Computed values

crystal  system  theory  remark  band position (harmonic approximation) [cm⁻¹]  harmonic frequency of the deuterated isotopologue (D replacing H) [cm⁻¹]
a-SiO2 surface at a coverage of 4.1 OH/nm²  band of the scissor of CH2 bonded to C and O (mixed with the antisymmetric deformation of CH3 bonded to C; one mode per cell) at the reacting site after the step O-H* + SiMe3(OEt) → O-SiMe2(OEt)* + CH4, simulation cell of 1.5 nm²  r2SCAN+rVV10  such values missed their lab check in r2SCAN+rVV10; one small patch, and a learned potential made the glass; the product may have lower forms  1502  1108